Computed values

Al1 C2 Ta2 Zr1 in P6₃/mmc / r2SCAN meta-GGA / volume: 13.9 Å³ per atom
Al1 In2 La1 O6 in R3̄ / DFT (PBEsol) / minimum optical phonon frequency ω_min at the Γ point (imaginary modes negative): 104.0 cm⁻¹ / average high-frequency dielectric constant: 4.105 / direction-averaged n(0): 2.026
Ba4 I5 P1 in C2/m / DFT-LDA (remark: doubtful) / m_e*: 0.48 m₀
F3 K1 in R3̄m / TASK / theoretical band gap E_g: 3.20 eV
Mn1 Pt5 in P4/mmm / DFT (PBEsol) (remark: not the ground state) / ΔH_f: -0.11 eV per atom
In1 O3 Sc1 in R32 / DFT (PBEsol) / total (electronic + ionic) dielectric constant: 16.7
Cu2 Ge1 Hg1 S2 Te2 in Fmm2, (010) biaxial strain, ε = +0.8% / HSE06 hybrid DFT (remark: doubtful) / theoretical band gap E_g: 0.57 eV
Al2 Rh1 Ru1 in Fm3̄m, with the lattice vectors of RhCoAl₂ / HSE06 hybrid DFT / density of states within about 0.2 eV of the Fermi energy: 0.184 states/eV per atom / average v_F: 12.03 10⁵ m/s
Al1 As2 Ga2 N1 in Imm2, uniaxial [100] strain of +0.75% / r2SCAN meta-GGA / unit-cell edge length a: 3.733 angstrom / lattice parameter b: 3.776 angstrom / unit-cell parameter c: 15.41 angstrom / mass density: 5.050 g cm⁻³ / average nearest-neighbor distance ⟨d_NN⟩: 2.221 angstrom / minimum first-shell coordination distance d_min of Al: 2.027 angstrom
Nb4 Rh4 Sb1 Sn3 in P4̄3m, (111) biaxial strain, ε = +1% / TM / density of states within about 0.4 eV of the Fermi energy: 0.887 states/eV per atom
Co1 Ni5 Pt1 Ru1 in P4/mmm / DFT-LDA / magnetic moment per atom: 0.42 μB/atom
Ba6 Mg1 Se8 Zn1 in R32 / SG4 / volume: 31.6 Å³ per atom